Computed values

When the reaction Mo(PhEt)2* + O* → Mo(PhEt)* + cyclo[C(CH2CH3)(O)CHCHCHCHCH]* on Mo(110) precovered with 4.6 O per nm² (1.75 nm² cell, PhEt: ethylbenzene) is calculated with r2SCAN+rVV10//rev-vdW-DF2 (remark: the same calculation in rev-vdW-DF2 missed its lab check on clean surfaces' barriers; the clean surface's value is doubtful; only an estimate, as no saddle converged; the clean surface's cell may differ in width; it binds differently on the clean surface), the transition-state energy relative to that on the clean surface, both referenced to the gas phase is 0.33 eV.
When the reaction Ru(tmm)(CO)3* → Ru(CO)3* + tmm* on Ru(0001) precovered with 5.0 O per nm² (1.59 nm² cell, tmm: trimethylenemethane) is calculated with RPBE//rev-vdW-DF2 (remark: DFT didn't follow the whole path; the clean surface's value is doubtful; it binds differently on the clean surface), the transition-state energy relative to that on the clean surface, both referenced to the gas phase is 1.12 eV.